PBE0 run on Cu2ZnTiS4 [I-42m] finished: calculated energy gap = 2.39 eV